Simulation summary

r²SCAN+rVV10 run on α-cristobalite SiO2(101) with 4.9 single silanols per nm², band of the O-H stretch of weakly hydrogen-bonded OH bonded to Si (2 modes per cell) at the reacting site after the step In-O-H* + HfCl4 → In-O-HfCl3* + HCl (earlier: InMe3 binds at O-H and loses Me as CH4, then H2O replaces the grafted group's Me with OH, releasing CH4 (twice)), 1.6 nm² cell (remark: not checked against measurements; the product may have lower forms) finished: absolute IR intensity A per cell (E-field perpendicular to the surface) = 100 km/mol